Calculated properties

| Compound | Space group | Case | Functional | Remark | Result |
|---|---|---|---|---|---|
| YHg | Pm-3m | - | LDA (VWN) | - | electronic density of states near the Fermi level (within about 0.2 eV) 1.210 states/eV per atom; Fermi-surface average of vF 3.112 10⁵ m/s |
| Ta3Al5 | Pmmm | biaxial ε∥ = -1%, (001) plane | GGA-PBE | - | electronic density of states near the Fermi level (within about 0.2 eV) 0.480 states/eV per atom; ΔE vs. the undeformed cell 2.415 meV per atom; average in-plane normal stress (+ tensile, − compressive) -2.372 GPa |
| Mg2PdZn | P4/mmm | -2% uniaxial strain along [110] | GGA-PBEsol | - | electronic density of states near the Fermi level (within about 0.2 eV) 0.313 states/eV per atom; tension-positive uniaxial stress -2.252 GPa |
| MnFe2 | P-3m1 | +1.5% biaxial strain in the (0001) plane | WC | - | electronic density of states near the Fermi level (within about 0.2 eV) 1.274 states/eV per atom; Fermi-surface average of vF 2.700 10⁵ m/s; spin polarization P close to the Fermi level 51.61 %; maximum local spin moment 2.117 Bohr magnetons |
| ordered Zr0.5Hf0.5N | P4/mmm | - | r²SCAN | - | electronic density of states near the Fermi level (within about 0.2 eV) 0.291 states/eV per atom; Fermi-surface average of vF 10.73 10⁵ m/s |
| AgIn | P-6m2 | lattice parameters set to AgAl values | AM05 | - | electronic density of states near the Fermi level (within about 0.2 eV) 0.199 states/eV per atom; Fermi-surface average of vF 12.38 10⁵ m/s |
| Zr2NCl | P-6m2 | +1.2% biaxial strain in the (0001) plane | RPBE | - | electronic density of states near the Fermi level (within about 0.2 eV) 0.404 states/eV per atom; Fermi-surface average of vF 3.747 10⁵ m/s |
| T′-phase La2CuO4 | - | at 2 GPa | GGA-PBEsol | doubtful | electronic density of states near the Fermi level (within about 0.2 eV) 0.130 states/eV per atom |
| TiOF | R-3m | biaxial ε∥ = +0.5%, (0001) plane | SCAN | - | electronic density of states near the Fermi level (within about 0.2 eV) 0.620 states/eV per atom; spin polarization P close to the Fermi level 100 %; maximum local spin moment 0.955 Bohr magnetons |
| WSb | P6_3/mmc | lattice parameters set to CrSb values | GGA-PBE | - | electronic density of states near the Fermi level (within about 0.2 eV) 1.144 states/eV per atom |
| AgAlOSe | Pmm2 | at 2 GPa | revPBE+D3(BJ) | doubtful | electronic density of states near the Fermi level (within about 0.2 eV) 0.317 states/eV per atom |
| HfTi4N5 | Immm | - | GGA-PBEsol | - | electronic density of states near the Fermi level (within about 0.2 eV) 0.412 states/eV per atom |